DFT results

the reaction Ru(acac)3* + O* → Ru(CH3C(O)CHC(CH2)O)(acac)2* + OH* on Ru(0001) precovered with 5.0 O per nm², 1.59 nm² cell, acac: acetylacetonate by rev-vdW-DF2 (remark: this method missed its lab check on clean surfaces' barriers; the clean surface's cell may differ in width) -> change in transition-state energy from the clean surface, with both energies relative to the gas 1.02 eV
reaction RhCp(CO)2* → Rh(CO)2* + (Cp)* on Rh(111) precovered with 12.7 H per nm², surface cell area 1.57 nm² by r2SCAN+rVV10//rev-vdW-DF2 (remark: the same calculation in rev-vdW-DF2 missed its lab check on clean surfaces' barriers; DFT didn't follow the whole path; the slab's lower magnetic state isn't used; the clean surface's value is doubtful; it binds differently on the clean surface) -> change in transition-state energy from the clean surface, with both energies relative to the gas 0.85 eV
O abstraction from HCOOH* to give CHOH* and O* on Mo(110) bearing 1.7 PhEt per nm², 1.75 nm² cell, PhEt: ethylbenzene by RPBE//rev-vdW-DF2 (remark: the search may have missed a lower arrangement of the layer; the clean surface's cell may differ in width) -> change in transition-state energy from the clean surface, with both energies relative to the gas 0.30 eV